First-principles data

reaction HCOOH* → HCO* + OH* on Rh(211) precovered with 1.7 (MeCp) per nm², lateral cell area: 1.78 nm² by harmonic transition-state theory on r2SCAN+rVV10//rev-vdW-DF2 (remark: the same calculation in rev-vdW-DF2 missed its lab check on clean surfaces' barriers; the layer rearranges into a lower form than its reference; the layer has a lower arrangement that the search missed; the slab's lower magnetic state isn't used) -> log₁₀(k_−1/s⁻¹), reverse step, per site with θ = 1 for each reacting adsorbate, T = 300 °C 2.0
CH3OH* → CH2OH* + H* on Ru(0001) with 3.1 Me-amd per nm², 1.59 nm² cell, Me-amd: N,N'-dimethylacetamidinate by harmonic transition-state theory on RPBE//rev-vdW-DF2 -> log₁₀(k_−1/s⁻¹), reverse step, per site with θ = 1 for each reacting adsorbate, T = 300 °C 5.0, log₁₀ of the reaction probability per gas-surface collision at 300 °C, without blocking by the layer -21.4